First-principles data

| Formula | Case | Functional | Remark | Result |
|---|---|---|---|---|
| InGaZnO$_4$ quenched into the amorphous state at 270 K ps⁻¹ | metal with a share of the trapped electrons at an O vacancy holding one H (charge -1; with two electrons trapped on metals) | r2SCAN ΔSCF | not checked against measurements; a learned potential made the glass; most sites may ionize in a larger cell; some sites include a lasting rearrangement of the glass; most sites are probably less stable than at charge +1 | 1-sigma scatter of the Ga 2p core-electron binding energy shift (ΔCEBE) across 7 sites where the atom concerned is gallium 0.36 eV |
| amorphous In-Ga-Zn-O (In:Ga:Zn = 2:1:2) | nearest metal to an H on metal at an O vacancy holding one H (charge +1) | HSE06 ΔSCF on r2SCAN geometries | not checked against measurements; a learned potential made the glass; some sites include a lasting rearrangement of the glass | 1-sigma scatter of the Ga 2p core-electron binding energy shift (ΔCEBE) across 9 sites where the atom concerned is gallium 0.13 eV; 1-sigma scatter of the In 3d core-electron binding energy shift (ΔCEBE) across 4 sites where the atom concerned is indium 0.21 eV; 1-sigma scatter of the Zn 2p core-electron binding energy shift (ΔCEBE) across 8 sites where the atom concerned is zinc 0.26 eV |